Computed values

PdV2S2Se4 (C2/m), sheet, 1 layer by r2SCAN+SOC (remark: doubtful: it includes the strain energy of another functional's geometry) => formation energy from the elements -0.65 eV/atom
SrNiCu$_{2}$Ga$_{4}$ (R$\bar{3}$m) by r²SCAN => formation energy from the elements -0.30 eV/atom
ordered Hf$_{0.5}$Zr$_{0.5}$Ag (P4mm) by LAK (remark: doubtful: it includes the strain energy of another functional's geometry) => formation energy from the elements 0.01 eV/atom
Ca$_{6}$ZnGa (I4/mmm) by SG4 (remark: doubtful: it includes the strain energy of another functional's geometry) => formation energy from the elements -0.16 eV/atom
MgRh$_{2}$In (Fm$\bar{3}$m) by vdW-DF3-opt1 (remark: doubtful: it includes the strain energy of another functional's geometry) => formation energy from the elements -0.53 eV/atom
lacunar spinel V$_{4}$GeSe$_{8}$ by PET-OMat-S (machine-learned potential) => formation energy from the elements -0.65 eV/atom
gamma-InSe, free-standing 2D crystal, 1 layer by r2SCAN+D4 => formation energy from the elements -0.63 eV/atom
ordered Sc$_{4}$PTe$_{0.5}$Se$_{0.5}$S$_{2}$ (C2/m) by PBEsol => formation energy from the elements -1.71 eV/atom
SrIrIn$_{4}$ (Pmma) by r²SCAN => formation energy from the elements -0.48 eV/atom
NbTi2SiC4 (Pm) by PBEsol (remark: doubtful: the cells may differ in a second way, such as a distortion that only some of them made, so their differences needn't come from the stated change) => formation energy from the elements -0.10 eV/atom
YCo$_{2}$Si$_{2}$ (I4/mmm) by rev-vdW-DF2 (remark: doubtful: it includes the strain energy of another functional's geometry) => formation energy from the elements -0.85 eV/atom
Cd3ZnTe4 (Pmc21) by PET-OMAD-S (machine-learned potential) => formation energy from the elements -0.38 eV/atom